Calculated properties

compound  symmetry  case  theory  remark  result
aqueous reaction HF + H16OSi10 (SMILES O[SiH]1[SiH]2[SiH2][SiH]3[SiH2][SiH]([SiH2]2)[SiH2][SiH]1[SiH2]3) → H15FOSi10 (SMILES O[Si]1(F)[SiH]2[SiH2][SiH]3[SiH2][SiH]([SiH2]2)[SiH2][SiH]1[SiH2]3) + H2  -  undissociated species, c = 1 mol/L, pure H2O as implicit solvent only  LC-ωPBE-D3(BJ)/SMD//B3LYP-D4  checked against only a few measurements; the continuum hydrates HF too weakly  ΔG at 25 °C -101.0 kJ/mol
substitutional Ta on Al sites at the Σ5 (210)[001] STGB in L1₂ Al3Sc  -  solute concentration per unit boundary area: 0.89 nm⁻²  PBEsol + Landauer transport  the same calculation in r2SCAN missed its lab check on pure metals' clean boundaries; may not be converged  solute contribution to the specific grain boundary resistance 0.6 fΩ m²; Sharvin-corrected specific resistance 2.08 fΩ m²; R̄ 54.6 %; Landauer conductance per unit area 0.2629 ×10¹⁵ S/m²
B2 RuAl  -  copper replacing aluminum  GGA-PBEsol  not checked against measurements  ΔE^f (hydrostatic, ΔV/V_0 = -1.5%) -31 meV; ΔE^f (hydrostatic, ΔV/V_0 = +1.5%) 30 meV; E_f(ε) − E_f(0) for biaxial strain ε = -2% in the (001) plane -58 meV; E_f(ε) − E_f(0) for biaxial strain ε = +2% in the (001) plane 29 meV; formation energy relative to the unstrained crystal at -1% strain under [100] uniaxial stress -9 meV; formation energy relative to the unstrained crystal at +1% strain under [100] uniaxial stress 6 meV
Th3P4-type La3Te4  -  relaxed using the r2SCAN functional  r2SCAN+SOC  without dispersion, so weakly bound layers or chains may lie too far apart  ρλ at constant λ 29.7 ×10⁻¹⁶ Ω m²
amorphous Al2O3 with 7.2 OH per nm²  -  reaction O-H* + MoCl5 → O-MoCl4* + HCl at a full inhibitor layer of acetic acid (bound by AcOH + OH* → C2H3O2* + H2O; 5.4 per nm²), 1.11 nm² cell, gas at 10 Pa  transition-state theory on HSE06-D3(BJ)//r2SCAN+rVV10  not checked against measurements; a higher saddle may lie on the way; a product has no bond to the surface, and might desorb; a surface atom is drawn up, over an unknown barrier; an unconfirmed saddle; one patch of a glass that a learned potential made; other bonds change too; the reference layer relaxed to a lower form; the slab has a lower form; with estimated vibrations  log10 of the site-normalised net rate (s⁻¹) at 250 °C, parallel reactions not considered -18.4; log10 of the site-normalised net rate (s⁻¹) at 400 °C, parallel reactions not considered -14.8; log10 of the site-normalised net rate (s⁻¹) at 550 °C, parallel reactions not considered -12.6
Al  #225  exchange of a solute Si atom with a neighboring Al vacancy, jump distance 2.83 Å, fractional displacement (0, 0.5, 0.5)  r²SCAN  not checked against measurements  migration energy E_m 0.61 eV
fluorite-type CoSi2  Fm-3m  Ru migration by the vacancy mechanism, path: the lowest for long-range travel, on Co's site, paired with a vacancy of Co  RPBE  a rival form or path lies close; not checked against measurements  minimum eigenvalue of ΔP_ij = P_ij(saddle) − ⟨P_ij(ground state)⟩, averaged over orientations, P being the elastic dipole tensor (positive for expansion) -0.9 eV; second-largest eigenvalue of the migration dipole tensor P_sad − ⟨P_gs⟩, ground state averaged over its orientations, positive sign for dilation 8.3 eV; largest principal value of the saddle-point elastic dipole tensor relative to the orientationally averaged ground-state dipole tensor (positive for lattice expansion) 11.8 eV
polar Pca2_1 HfO2(001) slab between the (111) faces of two gold electrodes shorted together  -  8 cation planes thick, fcc Au strained to fit the film, abrupt single-domain model, polarization counted from cubic fluorite, planes counted from the interface that the polarization points away from  r2SCAN+rVV10  not checked against measurements; an electrode reconstructed  average Bader charge of the cations in cation plane 1 2.60 e; average Bader charge of the cations in cation plane 2 2.66 e; average Bader charge of the cations in cation plane 3 2.67 e; average Bader charge of the cations in cation plane 4 2.67 e; average Bader charge of the cations in cation plane 5 2.67 e; average Bader charge of the cations in cation plane 6 2.67 e
dissociative attachment process e + RhBr(CO) → Br⁻ + Rh(CO) in the gas phase  -  -  ωB97M-V//ωB97X-D3(BJ)  not checked against measurements  thermochemical reaction threshold ΔE(0 K) -0.54 eV
otherwise unpassivated GaN(10-10) surface  -  reaction CH3* + H* → CH4(g) (recombinative desorption) at two bonded surface atoms (Sc-CH3 and N-H), surface cell area 1.32 nm²  transition-state theory on ωB97M-V//r2SCAN+rVV10  r2SCAN+rVV10 missed its lab check on barriers  decadic logarithm of the kinetic constant for passing over the barrier, k in s⁻¹, at 700 °C 6.1; decadic logarithm of the kinetic constant for passing over the barrier, k in s⁻¹, at 900 °C 7.2; decadic logarithm of the kinetic constant for passing over the barrier, k in s⁻¹, at 1100 °C 7.9
SiC  #186  N substituting for C at the Si-core basal-plane 90° Shockley partial, 4H polytype, Burgers vector 1/3⟨1-100⟩, line along ⟨11-20⟩, glide plane (0001), core structure: glide set, with the double-period reconstruction, one defect per 12.3 Å of line  r²SCAN  -  nearest-neighbor distance of N at the dislocation core, charge state +1 1.86 Å; Loewdin partial charge of the nitrogen atom at the dislocation core, for overall defect charge +1 -0.87 e; core-centre distance of the minimum-energy site, charge +1 3.3 Å; Voronoi excess volume, before segregation, of its most favourable core site at charge +1 -2.8 %
aqueous cleavage of the Si-N bond of SiCl(OH)2-NHSiH3 (a cluster model of nitride with leftover Cl) by water (helped by H3PO4)  -  associative attack at 1 molar etchant, with 3 more water molecules included explicitly  ωB97M-V/C-PCM//B3LYP-D4  this method missed its lab check  reactant-complex free energy at 25 °C, referenced to the free reactants 15.5 kJ/mol; Gibbs free energy of the first transition state (Si-O bond formation) relative to the separated reactants at 25 °C 41.9 kJ/mol; ΔG for forming the first intermediate, an adduct, from the separate reactants at 25 °C 33.3 kJ/mol; TS2 free energy vs. free reactants (2 H transfers, 25 °C) 48.5 kJ/mol; relative Gibbs energy of the adduct INT2 (25 °C, separated reactants as zero) -3.0 kJ/mol; free energy of the third transition state (Si-N bond breaking) with respect to the isolated reactants at 25 °C 14.5 kJ/mol
gas-phase reaction e + IrF3Cl → IrF2Cl + F⁺ + 2e  -  -  ωB97M-V//ωB97X-D3(BJ)  not checked against measurements  thermochemical reaction threshold ΔE(0 K) 20.80 eV
SiHOC(CF3)(CHC(CF3)(O)) adsorbed on Rh(111)  -  -  RPBE//rev-vdW-DF2  the same calculation in rev-vdW-DF2 missed its lab check  formation energy with respect to gaseous H2O, CH4, SiH4, HF and H2 10.24 eV
Ru(0001) with one hcp-bound O atom per four top-layer Ru atoms (2×2 periodicity)  -  Si atom (in C4H12N2Si; bonded to 2 N, and to O and Ru of the surface) of reacted SiH2(NMe2)2 (split into C4H12N2Si (on O and Ru) and 2 × H (on Ru)), surface concentration Γ = 0.99 nm⁻²  r2SCAN+rVV10  other products may be lower  smallest bonded Si–N distance 1.71 Å; length of the longest silicon–nitrogen bond 1.83 Å; Si(adsorbate)-O(surface) bond distance 1.62 Å; Si(adsorbate)-Ru(surface) bond distance 2.45 Å; height h above the top non-H atom of the adsorbate-free slab 1.0 Å
gaseous Ir(EtCp)(C2H4)2⁺  -  doublet, cation of: (ethylcyclopentadienyl)bis(ethylene)iridium  ωB97X-D3(BJ)  -  Hirshfeld charge q(Ir) 0.29 e; EtCp ligand charge (Hirshfeld) 0.43 e; least positive Hirshfeld charge on one ethylene ligand 0.13 e; most positive Hirshfeld charge on one ethylene ligand 0.15 e; integrated spin density on the Ir atom (Hirshfeld partitioning) 0.48; Hirshfeld spin population on the ethylcyclopentadienyl ligand 0.27